DFT results

Calculations on a Zn atom (bonded to 4 O; 3.94 Å from the defect) at an O vacancy holding one H (charge -1; as H on metal; the missing O was bonded to 2 In and 1 Ga; nearest metals Ga at 1.5 Å, In at 1.8 Å, In at 2.3 Å, Zn at 3.1 Å and Zn at 3.2 Å) in amorphous InGaZnO<sub>4</sub> quenched at 3 K/ps with r²SCAN (remark: such values missed their lab check; a learned potential made the glass; it may ionize in a larger cell; metals trap two of the electrons, and in HSE06 such forms are almost never as stable as charge +1) yield a quadrupole coupling C_Q of ⁶⁷Zn of 11.4 MHz and a field-gradient asymmetry η of 0.06.